First-principles data

r2SCAN meta-GGA gives Fe3Co4 (space group R-3) a magnetic moment of 2.33 μB per atom.
r2SCAN meta-GGA gives Sc7Ti4N12 (space group P-1) a magnetic moment of 0.00 μB per atom.
DFT (PBEsol) predicts that Nb3Tc4ZnSi (space group I4mm) has a magnetic moment of 0.00 μB per atom.
r2SCAN meta-GGA gives Zr2Si3 (space group Pmmn) a magnetic moment of 0.00 μB per atom.
r2SCAN+rVV10 predicts that (SF3)(BF4) (space group Pnma) has a magnetic moment of 0.00 μB per atom.
r2SCAN meta-GGA predicts that Ni2SnAs (space group Pmmn) has a magnetic moment of 0.00 μB per atom.
r2SCAN meta-GGA gives ZnWN2 (space group P63/mmc) a magnetic moment of 0.00 μB per atom.
r2SCAN+rVV10 predicts that RbNbTe2 (space group P63/mmc) has a magnetic moment of 0.00 μB per atom.
r2SCAN meta-GGA predicts that Zr3Si2 (space group P4/mbm) has a magnetic moment of 0.00 μB per atom.
r2SCAN+U gives LaCrTeO6 (space group P-31c) a magnetic moment of 0.00 μB per atom.
r2SCAN meta-GGA predicts that RuB (space group P-6m2) has a magnetic moment of 0.00 μB per atom.
r2SCAN meta-GGA gives HfTaC2 (space group R-3m) a magnetic moment of 0.00 μB per atom.